First-principles data

At the LAK on r2SCAN+rVV10 geometries level, S-site-doped 2H-WS$_{2}$ (P63/mmc) with an atomic ratio Sb/(S + Sb) of 2.08% (7.7×10²⁰ cm⁻³) (bulk layered crystal, periodic array of neutral dopants, at the undoped r2SCAN+rVV10 lattice, no spin-orbit coupling) (remark: the same calculation in HSE06 missed its lab check) shows a calculated change in the band gap (undoped host with as many holes in jellium) of 0.003 eV, an optical effective mass (undoped host with as many holes in jellium) of 0.777 m_e and a unscreened plasma energy (undoped host with as many holes in jellium) of 1.17 eV. At the r2SCAN on r2SCAN+rVV10 geometries level, Se-site-doped 2H-MoSe$_{2}$ (P63/mmc) with an atomic ratio Cl/(Se + Cl) of 1.56% (5.0×10²⁰ cm⁻³) (bulk layered crystal, periodic array of neutral dopants, at the undoped r2SCAN+rVV10 lattice, site symmetry 3m, no spin-orbit coupling) (remark: the same calculation in HSE06 missed its lab check; another form is close in energy, and other methods may prefer it) shows a calculated change in the band gap (undoped host with as many electrons in jellium) of -0.002 eV. According to LAK on r2SCAN geometries, SnO$_{2}$ (space group P42/mnm) with 1.04% of the O atoms replaced by I (5.7×10²⁰ cm⁻³) (periodic array of neutral dopants, at the undoped r2SCAN lattice, site symmetry m, no spin-orbit coupling) (remark: the same calculation in HSE06 missed its lab check; another form is close in energy, and other methods may prefer it) has a calculated change in the band gap (undoped host with as many electrons in jellium) of -0.001 eV, a rise of the absorption edge (undoped host with as many electrons in jellium) of 0.991 eV, an optical effective mass (undoped host with as many electrons in jellium) of 0.350 m_e and a unscreened plasma energy (undoped host with as many electrons in jellium) of 1.50 eV. At the LAK on r2SCAN geometries level, SrTiO$_{3}$ in the cubic Pm-3m structure with 3.7% of the Sr atoms replaced by Y (6.2×10²⁰ cm⁻³) (periodic array of neutral dopants, at the undoped r2SCAN lattice, no spin-orbit coupling) (remark: the same calculation in HSE06 missed its lab check; forms that distort the whole host were lower) shows a calculated change in the band gap (undoped host with as many electrons in jellium) of 0.053 eV, an optical effective mass (undoped host with as many electrons in jellium) of 0.750 m_e and a unscreened plasma energy (undoped host with as many electrons in jellium) of 1.07 eV. At the r2SCAN meta-GGA level, α-Ga$_{2}$O$_{3}$ (R-3c) with 1.56 % of the Ga atoms substituted by Si, i.e. 6.5×10²⁰ Si per cm³ (periodic array of neutral dopants, at the undoped r2SCAN lattice, no spin-orbit coupling) (remark: the same calculation in HSE06 missed its lab check) shows a calculated change in the band gap (undoped host with as many electrons in jellium) of -0.009 eV, an optical effective mass (undoped host with as many electrons in jellium) of 0.373 m_e and a unscreened plasma energy (undoped host with as many electrons in jellium) of 1.55 eV. At the LAK on r2SCAN geometries level, Pmc21 MgZnO$_{2}$ doped with 1.3×10^21 cm^-3 Cl on O sites (3.12% substitution) (ordered alloy, periodic array of neutral dopants, site beside 2 Mg and 2 Zn, at the undoped r2SCAN lattice, site symmetry m, no spin-orbit coupling) (remark: the same calculation in HSE06 missed its lab check; another form is close in energy, and other methods may prefer it) shows a calculated change in the band gap (undoped host with as many electrons in jellium) of -0.011 eV, a rise of the absorption edge (undoped host with as many electrons in jellium) of 1.085 eV, an optical effective mass (undoped host with as many electrons in jellium) of 0.504 m_e and a unscreened plasma energy (undoped host with as many electrons in jellium) of 1.90 eV. At the LAK on r2SCAN geometries level, ZnO (space group P63mc) with 2.08% Ce occupancy of the Zn sites (8.8×10²⁰ Ce atoms per cm³) (periodic array of neutral dopants, at the undoped r2SCAN lattice, site symmetry m, no spin-orbit coupling) (remark: the same calculation in HSE06 missed its lab check; another form is close in energy, and other methods may prefer it; the relaxation didn't fully converge) shows a calculated change in the band gap (undoped host with as many electrons in jellium) of -0.006 eV, a rise of the absorption edge (undoped host with as many electrons in jellium) of 1.136 eV, an optical effective mass (undoped host with as many electrons in jellium) of 0.438 m_e and a unscreened plasma energy (undoped host with as many electrons in jellium) of 1.67 eV. At the HSE06 on r2SCAN geometries level, InAs (space group F-43m) doped with Sn to 1.1×10²¹ cm⁻³ (6.25% substitution of As) (periodic array of neutral dopants, at the undoped r2SCAN+rVV10 lattice, no spin-orbit coupling) (remark: this method missed its lab check) shows a calculated change in the band gap (undoped host with as many holes in jellium) of -0.011 eV, a rise of the absorption edge (undoped host with as many holes in jellium) of 0.585 eV, an optical effective mass (undoped host with as many holes in jellium) of 0.478 m_e and a unscreened plasma energy (undoped host with as many holes in jellium) of 1.79 eV. According to TASK on r2SCAN geometries, Ge-site-doped SiGe (F-43m) with 7.3×10²⁰ Cd atoms per cm³ (3.12% of that sublattice) (ordered alloy, periodic array of neutral dopants, at the undoped r2SCAN lattice, no spin-orbit coupling) (remark: the same calculation in HSE06 missed its lab check) has a calculated change in the band gap (undoped host with as many holes in jellium) of 0.035 eV, an optical effective mass (undoped host with as many holes in jellium) of 0.323 m_e and a unscreened plasma energy (undoped host with as many holes in jellium) of 2.50 eV. According to HSE06 on r2SCAN geometries, ZnO (P63mc) with P on 6.25% of the Zn sites (2.6×10²¹ cm⁻³) (periodic array of neutral dopants, at the undoped r2SCAN lattice, site symmetry m, no spin-orbit coupling) (remark: this method missed its lab check) has a calculated change in the band gap (undoped host with as many electrons in jellium) of -0.273 eV, a rise of the absorption edge (undoped host with as many electrons in jellium) of 1.819 eV, an optical effective mass (undoped host with as many electrons in jellium) of 0.531 m_e and a unscreened plasma energy (undoped host with as many electrons in jellium) of 2.62 eV. According to TASK on r2SCAN geometries, AlSb (space group F-43m) doped with Te to 1.1×10²¹ cm⁻³ (6.25% substitution of Sb) (periodic array of neutral dopants, at the undoped r2SCAN+rVV10 lattice, no spin-orbit coupling) (remark: the same calculation in HSE06 missed its lab check) has a calculated change in the band gap (undoped host with as many electrons in jellium) of -0.072 eV. At the TASK on r2SCAN+rVV10 geometries level, HfS$_{2}$:Cl (space group P-3m1) with Cl substituting 1.04% of S, [Cl_S] = 3.1×10²⁰ cm⁻³ (bulk layered crystal, periodic array of neutral dopants, at the undoped r2SCAN+rVV10 lattice, no spin-orbit coupling) (remark: the same calculation in HSE06 missed its lab check) shows a calculated change in the band gap (undoped host with as many electrons in jellium) of 0.001 eV, an optical effective mass (undoped host with as many electrons in jellium) of 0.679 m_e and a unscreened plasma energy (undoped host with as many electrons in jellium) of 0.794 eV.